Computed values

At the DFT-r2SCAN level, In3ScN4 (Pc) shows a calculated minimum direct energy gap of 1.185 eV. According to rev-vdW-DF2, Sn2Ge2SSe3 (Pm) (at 4.5 GPa) has a calculated minimum direct energy gap of 0.413 eV. Experimentally, unstrained Al1 As1 (zincblende, F-43m) has a smallest direct gap of 3.03 eV (300 K, excitonic gap, high impurity content, photoluminescence). According to HSE06@PBE, Al1 As1 (#186) (at the lattice parameters of AlP) has a calculated minimum direct energy gap of 2.899 eV. As measured, BaTiO3 (P4mm) has a smallest direct gap of 3.13 eV (tetragonal, single crystal, 298 K, from k^2 extrapolation, optical absorption edge). At the DFT-HSE06 level, tetragonal BaTiO3 shows a calculated minimum direct energy gap of 3.761 eV. According to DFT (LDA), NaIO2F2 (Cmcm) has a calculated minimum direct energy gap of 4.193 eV. At the DFT-PBEsol level, HfTiSi2O8 (I-4m2) shows a calculated minimum direct energy gap of 2.785 eV. At the PBE0@PBE level, ZnSiN2 (P3m1) (+0.75% shear strain between [11-20] and [1-100]) shows a calculated minimum direct energy gap of 2.716 eV. At the DFT-PBEsol level, NaSr2O6Br (Fm-3m) (on the lattice of NaSr2O6I) shows a calculated minimum direct energy gap of 0.779 eV. At the MS2 level, a two-dimensional structure of Cd2 Cl1 P1 shows a calculated minimum direct energy gap of 0.218 eV. At the HSE06@PBE level, orthorhombic NaOH (uniaxial [010] strain of -3%) shows a calculated minimum direct energy gap of 4.675 eV. According to HSE06+D3(BJ), Cd5ZnSe6 (C2/m) has a calculated minimum direct energy gap of 0.886 eV. According to LAK, La3 N3 O4 Ti2 (#119) (-4.5% equibiaxial strain in (001), other strain components zero) has a calculated minimum direct energy gap of 1.713 eV.